Computed values

r²SCAN predicts that CsCl-structure RhAl(110) / 7-plane N-terminated rock-salt TaN(111) / CsCl-structure RhAl(110) (lowest layer named first, shared in-plane supercell holding 8:12:8 surface cells, peak strain 2.9%, angle between close-packed rows across the lower interface 7°, across the upper 7°) (remark: an idealized interface; a layer is distorted or partly rebuilt) has an area-normalized net Bader charge of the bottom RhAl slab of 4.8 e/nm², a net Bader charge per unit area of the TaN of -9.7 e/nm² and a net Bader charge per area of the upper RhAl of 4.8 e/nm².

r²SCAN predicts that the CsCl-type RhAl(110) / about 10 Å of melt-quenched TiN / CsCl-type RhAl(110) junction (ground state among 3 small samples only, first-named layer at the bottom, close-packed rows parallel across the stack) (remark: a learned potential made the glass) has an area-normalized net Bader charge of the bottom RhAl slab of -0.6 e/nm², a net Bader charge per unit area of the TiN of 3.6 e/nm² and a net Bader charge per area of the upper RhAl of -3.0 e/nm².